Simulation summary

CuPd₂Pt [No. 63] by PET-OMAD-S (machine-learned potential) => lowest optical phonon at the zone centre (negative if imaginary) 77.32 cm⁻¹
AgY₄ [No. 139] by SevenNet-l3i5 (machine-learned potential) => lowest optical phonon at the zone centre (negative if imaginary) 50.64 cm⁻¹
MgNiIn [Pnma] by SevenNet-l3i5 (machine-learned potential) => lowest optical phonon at the zone centre (negative if imaginary) 33.23 cm⁻¹
KN₃ (potassium azide) [No. 166] by PET-OMat-S (machine-learned potential) => lowest optical phonon at the zone centre (negative if imaginary) 123.3 cm⁻¹
V8Ru [I4/mmm] by MACE-MPA-0 (machine-learned potential) => lowest optical phonon at the zone centre (negative if imaginary) 151.6 cm⁻¹
MoNi₂Zn [No. 123] by DFT (PBEsol) => lowest optical phonon at the zone centre (negative if imaginary) 143.9 cm⁻¹
Al₄Co₃Cu [No. 123] by DFT (PBEsol) => lowest optical phonon at the zone centre (negative if imaginary) 118.5 cm⁻¹
Al₂Ni₂Zn [No. 164] by PET-OMat-S (machine-learned potential) => lowest optical phonon at the zone centre (negative if imaginary) 125.5 cm⁻¹
Ti5MoRu4 [P4/mmm] by MACE-MPA-0 (machine-learned potential) => lowest optical phonon at the zone centre (negative if imaginary) 60.52 cm⁻¹
C₄HfSi₂Ta [No. 156] by DFT (PBEsol) => lowest optical phonon at the zone centre (negative if imaginary) 51.88 cm⁻¹
BiIMgSr [No. 166] by SevenNet-0+D3(BJ) (machine-learned potential) => lowest optical phonon at the zone centre (negative if imaginary) 23.99 cm⁻¹
Ag₂Se₃Sn [No. 44] by PET-OMat-S (machine-learned potential) => lowest optical phonon at the zone centre (negative if imaginary) 28.51 cm⁻¹
AlN₆Sc₅ [No. 65] by PET-OMAD-S (machine-learned potential) => lowest optical phonon at the zone centre (negative if imaginary) 62.63 cm⁻¹
Sc2Co3Al [P63/mmc] by DFT (PBEsol) => lowest optical phonon at the zone centre (negative if imaginary) 102.0 cm⁻¹
Mg₃Rh₂RuSn₃ [No. 189] by PET-OMat-S (machine-learned potential) => lowest optical phonon at the zone centre (negative if imaginary) 87.30 cm⁻¹
S₂Se₂TaW [No. 8] by rVV10 => lowest optical phonon at the zone centre (negative if imaginary) 86.63 cm⁻¹
Fe₅Rh [No. 12] by DFT (PBEsol) => lowest optical phonon at the zone centre (negative if imaginary) 156.9 cm⁻¹
SrLaCu2As2 [P-3m1] by DFT (PBEsol) => lowest optical phonon at the zone centre (negative if imaginary) 90.42 cm⁻¹
SnTaTi [No. 139] by rVV10 => lowest optical phonon at the zone centre (negative if imaginary) 80.28 cm⁻¹
Mo₃Ta₄ [No. 12] by SevenNet-l3i5 (machine-learned potential) => lowest optical phonon at the zone centre (negative if imaginary) 76.65 cm⁻¹
Al₂B₄N₅P [No. 146] by PET-MAD-S 1.6+D3(BJ) (machine-learned potential) => lowest optical phonon at the zone centre (negative if imaginary) 61.55 cm⁻¹
LaPdRuY [No. 216] by DFT (PBEsol) => lowest optical phonon at the zone centre (negative if imaginary) 68.40 cm⁻¹
Al₄Ge₂NiY [No. 166] by SevenNet-0 (machine-learned potential) => lowest optical phonon at the zone centre (negative if imaginary) 66.21 cm⁻¹
PbMn2O6 [P-31m] by r2SCAN meta-GGA (remark: not the ground state) => lowest optical phonon at the zone centre (negative if imaginary) 136.1 cm⁻¹
CoPt2Ni2 [R3m] by EAM (force field) => lowest optical phonon at the zone centre (negative if imaginary) 57.23 cm⁻¹
CuNbO₃ [No. 2] by DFT (PBEsol) => lowest optical phonon at the zone centre (negative if imaginary) 78.65 cm⁻¹
CoCu3Al5 [I-4m2] by EAM (force field) => lowest optical phonon at the zone centre (negative if imaginary) 14.56 cm⁻¹
Hf₆Sn₂Zn [No. 189] by DFT (PBEsol) => lowest optical phonon at the zone centre (negative if imaginary) 78.90 cm⁻¹
In₆Ti₅ [No. 71] by DFT (PBEsol) => lowest optical phonon at the zone centre (negative if imaginary) 38.04 cm⁻¹
Au₆CrPd₅ [No. 71] by PET-OMat-S (machine-learned potential) (remark: not the ground state) => lowest optical phonon at the zone centre (negative if imaginary) 64.23 cm⁻¹
Ca₂Ga₆Zn [No. 12] by MACE-MPA-0 (machine-learned potential) => lowest optical phonon at the zone centre (negative if imaginary) 55.89 cm⁻¹
InIrY₂ [No. 123] by SevenNet-0 (machine-learned potential) (remark: doubtful: it relaxed to a cell whose proportions differ from the given one's by over 8%) => lowest optical phonon at the zone centre (negative if imaginary) 57.43 cm⁻¹